First-principles data

Within GGA-PBEsol, the band of the bend of NH bonded to Hf and N (mixed with the Hf-N stretch of NH bonded to Hf and N; the lower in wavenumber of 2 such; one mode per cell) at the reacting site after the step O-HfCl3* + N2H4 → O-HfCl2(NHNH2)* + HCl (earlier: HfCl4 binds at O-H and loses Cl as HCl) on low-cristobalite SiO2(101) (single-silanol coverage: 4.9 nm⁻²) (1.6 nm² per periodic cell) (remark: such values missed their lab check in r2SCAN+rVV10; the product may have lower forms; less sure, as it couples to atoms that were held) is found to have a harmonic frequency of 482 1/cm.
The band of the scissor of SiH2 bonded to two Si (one mode per cell) at the reacting site before the step Cl* + H* → HCl(g) (with one atom from each of two neighbouring top atoms that aren't dimerised (SiH-Cl and SiH-H); each site atom also has an outer H) on (2×1) Si(001) with H termination everywhere else (2.4 nm² per periodic cell) was studied in GGA-PBEsol, where its harmonic frequency equals 849 1/cm.
The band of the symmetric N-H stretch of NH2 bonded to Mo (one mode per cell) at the reacting site after the step N-MoCl4* + NH3 → N-MoCl3(NH2)* + HCl (earlier: MoCl5 binds at N-H and loses Cl as HCl; one surface proton had also moved) on β-Si3N4(0001) with 6.0 NH2 and 6.0 NH per nm² (1.5 nm² cell) was studied in rev-vdW-DF2 (remark: such values missed their lab check in r2SCAN+rVV10; the product may have lower forms), where its harmonic frequency equals 3360 1/cm.